DFT results

With r2SCAN, we obtain for KCdCl₃ (potassium trichlorocadmate) [Pnma, #62] a ρ of 3.31 g cm⁻³, an energy relative to the most stable decomposition products of -16 meV/atom and an E_coh of 2.90 eV/atom. In experiments on it, the density is 3.33 g/cm³ (E24). Calculations on Er4AlS2 [Cmcm] with r2SCAN yield a ρ of 7.71 g cm⁻³, an energy relative to the most stable decomposition products of 11 meV/atom and a Fermi-level density of states of 0.57 per eV per atom. With r2SCAN, we obtain for Pt₅GaSi [P4/mmm, #123] a ρ of 16.76 g cm⁻³, an E_coh of 5.71 eV/atom and a Fermi-level density of states of 0.45 per eV per atom. Calculations on BiCd2VO6 [Cmc21] with r2SCAN yield a ρ of 6.87 g cm⁻³, an energy relative to the most stable decomposition products of -5 meV/atom and an E_coh of 4.42 eV/atom.